DFT results

tolbachite (copper dichloride), two-dimensional crystal, 4L by r2SCAN+D3(BJ) → electron affinity (EA) 6.37 eV
PbSn4Te5 [I4/mmm], (110) surface, 12.9 Å film by DFT-PBE → electron affinity (EA) 3.58 eV
rocksalt caesium chloride [No. 225], (110) facet, 17.5 Å slab by DFT-PBEsol → electron affinity (EA) 1.30 eV
GaAlN2 [P3m1], (11-20) surface, 4.8 Å film by DFT-PBE → electron affinity (EA) 3.92 eV
Ruddlesden-Popper barium orthoplumbate [No. 139], (001) facet, 6.7 Å slab by HSE06@PBE → electron affinity (EA) 2.26 eV
GeSiO₄ [No. 31], (100) facet, 5.6 Å slab by HSE06@PBE → electron affinity (EA) 4.80 eV
Sn₂SeS₃, neutral antisite S on the Se sublattice in a sheet, 36 atoms per supercell by DFT-PBE → electron affinity (EA) 5.28 eV
InGaAl₂P₄ [No. 8], (010) facet, 3.9 Å slab by DFT-r2SCAN → electron affinity (EA) 3.67 eV
zinc-blende CdS [F-43m], (110) surface, 6.3 Å film by HSE06@PBE → electron affinity (EA) 3.98 eV [lab value: CdS (P63mc): electron affinity 4.5 eV (n-type)]
1T-HfSe2 [P-3m1], sheet, 2 layers by rSCAN → electron affinity (EA) 5.09 eV
SrSnO2 [P21/m], (010) surface, 8.9 Å film by HSE06@PBE → electron affinity (EA) 1.73 eV
3R-moly disulfide, two-dimensional crystal, 3L by LAK (remark: doubtful) → electron affinity (EA) 4.47 eV [lab value: MoS2 (P63/mmc): electron affinity 4 eV]
InGaAsSb [No. 160], (112̄0) facet, 6.6 Å slab by PBEsol+D3 → electron affinity (EA) 4.52 eV
Pb₅S₂Se₃ [No. 12], (110) facet, 8.2 Å slab by DFT (LDA) → electron affinity (EA) 3.79 eV
Cs₂NaScF₆ [No. 225], (110) facet, 9.1 Å slab by rSCAN → electron affinity (EA) 1.34 eV
KLuS₂ (potassium lutetium sulfide) [No. 166], (112̄0) facet, 8.0 Å slab by DFT-r2SCAN → electron affinity (EA) 1.90 eV
tetragonal scheelite bismuth vanadium tetraoxide [No. 88], (001) facet, 8.8 Å slab by DFT-PBE → electron affinity (EA) 5.31 eV
HfZr₂SnS₈ [No. 8], two-dimensional crystal, 2L by r2SCAN+D3(BJ) → electron affinity (EA) 5.58 eV
NbVO₅ [No. 8], (010) facet, 9.3 Å slab by RPBE → electron affinity (EA) 4.82 eV
CdSnO₃ (cadmium metastannate) [No. 12], (001) facet, 7.2 Å slab by DFT-PBEsol → electron affinity (EA) 6.53 eV
r-boron nitride [No. 160], two-dimensional crystal, 2L by rev-vdW-DF2 (remark: doubtful) → electron affinity (EA) 1.44 eV [lab value: BN (cubic, F-43m): electron affinity -0.3 eV]
Si2CGe [Pmn21], (100) surface, 8.6 Å film by DFT-PBE → electron affinity (EA) 4.35 eV
Li2HCl [R-3m], (11-20) surface, 11.6 Å film by DFT-PBEsol → electron affinity (EA) 1.77 eV
GeS₂ (germanium disulphide), two-dimensional crystal by DFT (LDA) → electron affinity (EA) 4.29 eV